First-principles data

Crystal  Symmetry  Case  Method  Result
MnSn2F6  P21/c  -  GGA-PBEsol  formation energy per atom -2.2 eV/atom
ScTaMoO7  No. 159  -  r2SCAN meta-GGA  mass density 3.47 g/cm³; energy relative to the most stable decomposition products 113 meV per atom; crystal binding energy relative to isolated atoms 6.57 eV/atom
Li4Mn2P2S  No. 129  -  r2SCAN meta-GGA  average volume per atom 16 Å^3/atom
Ag3Co2F7  P1  start: HSE06  DFT (HSE06)  HSE06 band gap before the G0W0 quasiparticle correction 2.54 eV
β-LiVO(AsO4)  -  -  r²SCAN+U  formation energy per atom -2.1 eV/atom
alpha-HgCrO4  -  -  HSE06 hybrid DFT  theoretical minimum direct band gap 2.77 eV
Tl3InCl6  No. 148  -  HSE06 with spin-orbit coupling  offset of the lowest direct bandgap above the fundamental bandgap (HSE06 hybrid functional with spin–orbit interaction) 0.22 eV; HSE06 band gap reduction due to spin-orbit coupling 0.10 eV
AgF2  I41/a  -  r2SCAN meta-GGA  magnetic moment per atom 0.0 μ_B/atom